Task: estimate the PBE result for ordered In0.75Al0.25P (Pmm2).
Answer: lattice constant a 4.126 Å, lattice constant b 8.261 Å, lattice constant c 5.838 Å, density 4.133 g/cm³, mean distance to the nearest neighbour 2.480 Å and mean distance from P to its 4 nearest neighbours 2.530 Å

Q: What does PBEsol give for the (010) surface of CoNiGe2 (Pmc21) (11.7 Å film)?
A: The work function is 4.46 eV.

Q: What does LDA give for hexagonal ReB2 (P63/mmc)?
A: The density of states within about 0.4 eV of the Fermi level is 0.223 states/eV per atom.

Task: estimate the r2SCAN result for the Si_Sb defect in skutterudite IrSb3 (substitution level 1/24).
Answer: lattice constant a 9.290 Å, mean distance from the doped site to its 4 nearest neighbours 2.638 Å and change in volume per atom -1.189 %

Q: What does PBEsol give for the (110) face of WMoGe2Si2 (C2/m) (9.0 Å slab)?
A: The mean distance to the nearest neighbour is 2.570 Å, the distance between the film's outermost nuclei is 8.020 Å and the shortest distance between two atoms is 2.520 Å.

Q: What does PBE give for the V_O^0 defect (site 2 of 4) in Ba3HfPb2O9 (P4/mmm) (30 atoms/cell) (remark: doubtful)?
A: The density of states within about 0.4 eV of the Fermi level is 0.064 states/eV per atom.

Q: What does PBEsol give for Na2CoGaO4 (C2/m)?
A: The volume is 9.8 Å³ per atom.

Task: estimate the PBEsol result for the Zn_Co defect (4-fold site) in Co5O8 (F-43m) (substitution level 1/10).
Answer: net spin moment of the cell 6.986 μB and largest spin moment on one atom 2.527 μB

Q: What does PET-MAD-S 1.6 (machine-learned potential) give for Al5InPAs5 (Pm)?
A: The formation energy is -0.58 eV per atom.

Task: estimate the PBEsol result for the (100) surface of W2CoB2 (Immm) (9.5 Å film).
Answer: computed band gap 0.00 eV

Task: estimate the HSE06 result for a thin (001)-oriented layer of RbF (around 11 Å in thickness).
Answer: ionization energy 7.17 eV

Q: What does revPBE+D3(BJ) give for the (11-20) face of Si2CGe (R3m) (3.6 Å slab)?
A: The electron affinity is 4.24 eV.

Task: estimate the LDA result for the In_Cd defect in Li2MgAg4Cd (R-3m) (substitution level 1/4).
Answer: density of states within about 0.4 eV of the Fermi level 0.312 states/eV per atom

Task: estimate the PBE+D3 result for AuCuO4F2 (C2).
Answer: hole mass (harmonic mean over directions) 2.253 m_e

Q: What does r2SCAN give for the (010) face of Cs2AuCuO2 (C2/m) (5.8 Å slab)?
A: The ionization energy is 2.00 eV.

Q: What does PBE give for ZrNb2CN2 (I4/mmm)?
A: The density of states within about 0.2 eV of the Fermi level is 0.396 states/eV per atom.

Q: What does LDA give for the Pb_Sn defect (12-fold site) in Remeika phase Ca3Rh4Sn13 (substitution level 1/26)?
A: The substitution energy is 0.07 eV.

Task: estimate the PBE result for the (010) surface of In2GaAlN4 (Cm) (8.4 Å film).
Answer: mean distance to the nearest neighbour 1.955 Å, distance between the film's outermost nuclei 6.986 Å and shortest distance between two atoms 1.820 Å

Q: What does LDA give for the (11-20) face of ordered Al0.5Ga0.5P (P3m1) (7.8 Å slab)?
A: The electron affinity is 4.05 eV.

Task: estimate the PBE result for the (11-20) face of HfGa (P-6m2) (7.8 Å slab).
Answer: density of states within about 0.2 eV of the Fermi level 0.876 states/eV per atom

Q: What does r2SCAN give for GaAl2Sb3 (P3m1)?
A: The lattice constant a is 4.362 Å and the lattice constant c is 10.68 Å.

Task: estimate the PBE result for the (11-20) surface of TiNbN2 (P-6m2) (7.3 Å film).
Answer: magnetic moment 0.06 μB per atom

Task: estimate the PBE result for the (11-20) surface of YCuOTe (P3m1) (4.0 Å film).
Answer: mean distance to the nearest neighbour 2.201 Å, distance between the film's outermost nuclei 3.485 Å and shortest distance between two atoms 2.056 Å

Q: What does r2SCAN give for the (0001) face of ordered Hf0.25Ti0.75 (P63/mmc) (4.7 Å slab)?
A: The density of states within about 0.2 eV of the Fermi level is 1.645 states/eV per atom.

Q: What does PET-OMat-S (machine-learned potential) give for Ga6As3PSb2 (P1)?
A: The energy of mixing from Ga3As2Sb and Ga3P2Sb in the Imm2 structure is 1.624 meV/atom.

Task: estimate the PBE result for the (010) face of M'-YTaO4 (P2/c) (5.4 Å slab) (remark: doubtful: it includes the strain energy of another functional's geometry).
Answer: surface energy 0.55 J/m²

Task: estimate the PBEsol result for the (100) face of In3As2Sb (I-4m2) (4.4 Å slab).
Answer: surface energy 0.43 J/m²

Task: estimate the LDA result for Ga substituting for Sn (next to 3 Ge and 1 Si) in SnGeSi (P3m1) (12.5% Ga).
Answer: density of states within about 0.4 eV of the Fermi level 0.113 states/eV per atom

Q: What does LDA give for the (010) face of ordered Ga0.75Al0.25N (Cm) (4.7 Å slab)?
A: The mean distance to the nearest neighbour is 1.835 Å, the distance between the film's outermost nuclei is 3.207 Å and the shortest distance between two atoms is 1.779 Å.

Task: estimate the PBE result for the V_Si^0 defect (site 2 of 4) in ordered Hf0.5Ti0.5Si2 (Amm2) (30 atoms/cell).
Answer: density of states within about 0.4 eV of the Fermi level 0.285 states/eV per atom

Task: estimate the LDA result for the Sn_Al defect (site 3 of 3) in TiTaAl6 (Cmmm) (+1.5% biaxial strain in the (001) plane ({110} in the parent tetragonal cell), 1/24 doping).
Answer: substitution energy 0.73 eV

Task: estimate the r2SCAN result for the Ge_Sb defect (site 2 of 2) in In3PSb2 (P3m1) (dopant: Ge, 12.5%).
Answer: density of states within about 0.4 eV of the Fermi level 0.139 states/eV per atom